formula; symmetry; theory; remark; result
orthorhombic Pr3Lu3CrSbTe; Pnnm; r²SCAN; "4f moments left out; the magnetic order is undecided"; "largest atomic moment 3.88 μB; magnetisation 0.00 T; size of the spin polarisation at Fermi level 0.00 %; lead of parallel spins over the best other order -2 meV per magnetic atom"
orthorhombic Cu3Cd2O5; Cmmm; r2SCAN+U; -; "largest atomic moment 0.59 μB; magnetisation 0.00 T; lead of parallel spins over the best other order -164.2 meV per magnetic atom"
monoclinic Ni5SnO4(BO3)2; P2_1/c; r2SCAN+U; -; "largest atomic moment 1.70 μB; magnetisation 0.00 T; lead of parallel spins over the best other order -26 meV per magnetic atom"
monoclinic CsRuO4(O2)Cl; P2_1; r²SCAN; -; "largest atomic moment 0.57 μB; magnetisation 0.00 T; lead of parallel spins over the best other order -7 meV per magnetic atom"